PBEsol ΔSCF on r2SCAN+rVV10 geometries predicts that a surface Al atom (bonded to 3 O, and to Cl of the adsorbate; 0.4 Å above the adsorbate-free surface's top heavy atom; one of 2 alike) beside intact adsorbed AlMeCl2 on bare α-Al2O3(0001) (coverage 0.73 per nm²) (remark: its lab check passed, but had no case like this) has a core-level Al 2p3/2 binding-energy shift (relative to the substrate's own line) of 0.46 eV.